Simulation summary

1. Sn2PtS6, sheet: HSE06 calculated band gap 2.4 eV
2. Co4PtAl5 [P4/mmm], +0.8% biaxial strain in the (001) plane: PBEsol density of states within about 0.2 eV of the Fermi level 0.411 states/eV per atom, energy relative to the unstrained cell 1.272 meV/atom, mean in-plane stress, positive in tension 2.124 GPa
3. rhombohedral LuAlH6 [R-3m], P = 8 GPa: rev-vdW-DF2 volume 7 Å³/atom
4. tetragonal RbKLu2P2O [I4mm]: r2SCAN density 5.284 g/cm³, mean distance to the nearest neighbour 2.675 Å, lattice constant a 4.516 Å, lattice constant c 17.03 Å, mean distance from the Lu site to its 2 nearest neighbours 2.258 Å
5. Li9Mg2CdO3 [P-3m1], on the lattice of Li9Mg2CoO3: r2SCAN density of states within about 0.4 eV of the Fermi level 0.367 states/eV per atom
6. orthorhombic ordered Mg0.75Hg0.25Se [Pmm2], constrained to the Cd3HgSe4 lattice: HSEsol calculated band gap 1.9 eV
7. monoclinic C6H4BBrO2 [C2/c], ε_biax = -2.25% in the (001) plane, all other strains zero: HSE06+D3 calculated smallest direct gap 4.815 eV
8. GaAl3P3Bi [R3m]: HSE06 volume 23 Å³/atom
9. orthorhombic ZnPbP2 [Aem2]: PBEsol volume 24 Å³/atom
10. tetragonal Al7P5As2 [I-4m2]: GFN1-xTB (tight binding) volume 21 Å³/atom
11. Cd4MgSTe4 [R3m]: PET-OMAD-S (machine-learned potential) lowest optical phonon at the zone centre (negative if imaginary) 20.37 cm⁻¹
12. CoNi7B4 [Cmm2]: HSE06 (remark: doubtful) volume 9 Å³/atom
13. tetragonal La3Cr2N6 [I4/mmm], ferromagnetically ordered: r2SCAN net moment 0.3 μB/atom
14. TaCuAl [Imma]: HSE06 (remark: without LO-TO splitting) top optical phonon 502 cm-1
15. monoclinic CuMn3Ag2 [Pm]: PBEsol mean distance from the Cu site to its 12 nearest neighbours 2.721 Å
16. monoclinic C2H6N4Se2 [P2_1/c], P = 4.5 GPa: r2SCAN+D3(BJ) volume 10 Å³/atom
17. AgLi2IrH6 [P-3m1]: AM05 calculated smallest direct gap 2.500 eV
18. tetragonal ordered Ba0.5Sr0.5TiO3 [P4/mmm]: r2SCAN+rVV10 (remark: doubtful) hole mass (harmonic mean over directions) 1.167 m_e
19. orthorhombic BaNiGe2 [Cmcm], constrained to the BaNiSn2 lattice: PBEsol bulk modulus 23 GPa
20. GeSi5 [P-3m1], +2% uniaxial strain along [0001], other dimensions held: CHGNet 0.3.0 (machine-learned potential) lowest optical phonon at the zone centre (negative if imaginary) 38.53 cm⁻¹
21. trigonal La6Co2Pt [P-31m]: r2SCAN bulk modulus 23 GPa
22. orthorhombic TiCoRhSi [Cmmm], +1% isotropic strain within the (001) plane: WC density of states within about 0.4 eV of the Fermi level 0.659 states/eV per atom
23. hexagonal Zn3S2Se [P6_3mc], P = 8 GPa: evGW0@r2SCAN calculated smallest direct gap 3.589 eV
24. W2CoAl3 [R-3m]: RPA@r2SCAN energy of formation -0.2 eV/atom